| Crystal | System | Theory | Remark | Result |
|---|---|---|---|---|
| dissociation of adsorbed HCOOH into adsorbed COOH and H on Cl-precovered Ru(0001) (5.9 Cl atoms per nm²) | 1.02 nm² of surface per periodic cell | rev-vdW-DF2 | not checked against measurements | reaction energy at infinite separation of the adsorbed species -0.24 eV |
| the reaction SiI4* → SiI3* + I* on Si-terminated Mo5Si3(110) | - | RPBE//rev-vdW-DF2 | not checked against measurements | reaction energy at infinite separation of the adsorbed species -0.38 eV |
| elementary step Al(CH₃CH(CH₂)CH₃)I* → Al(CH₃CH(CH₂)CH₃)* + I* on Al-terminated D0_23 ZrAl₃(110) | - | optB88-vdW//rev-vdW-DF2 | this method puts whole depositions too far uphill | reaction energy at infinite separation of the adsorbed species -0.02 eV |
| Mo((CH₃)₃CN)2(NH₂)* ⟶ Mo((CH₃)₃CN)2* + NH₂* at the Mo/N-terminated β-phase Mo₂N(001) surface | - | r2SCAN+rVV10//rev-vdW-DF2 | this method puts whole depositions too far uphill; the program warned about an electronic state | reaction energy at infinite separation of the adsorbed species -0.21 eV |
| otherwise adsorbate-free InAs(110) surface | reaction CH3* → CH2* + H* (decomposition of an adsorbed fragment; the group's H moves to a surface As atom that is bonded to its site, and its C atom bonds to a surface In atom that is two bonds from its site) at two bonded surface atoms (In-CH3 and As-H), cell cross-section 1.57 nm² parallel to the surface | r2SCAN+rVV10 | not checked against measurements | reaction energy ΔE 1.89 eV |
| loss of one O atom from adsorbed CHCHCCHCO to the Ir(100) surface, leaving CHCHCCHC* and O* | - | r2SCAN+rVV10//rev-vdW-DF2 | not checked against measurements | reaction energy at infinite separation of the adsorbed species 0.11 eV |
| reaction SiH₃Cl* → SiH₃* + Cl* on Si-terminated tetragonal MoSi₂(112) precovered with 1.8 C₆H₆ per nm² | 1.65 nm² of surface per periodic cell | r2SCAN+rVV10//rev-vdW-DF2 | not checked against measurements; an adsorbed state may be short-lived | reaction energy at infinite separation of the adsorbed species -0.86 eV |
| formation of SiCH₃* and an adsorbed iodine atom from SiICH₃* on silicon-terminated C49-type TiSi₂(021) (Miller indices for a < c < b) | - | RPBE//rev-vdW-DF2 | not checked against measurements | reaction energy at infinite separation of the adsorbed species -0.64 eV |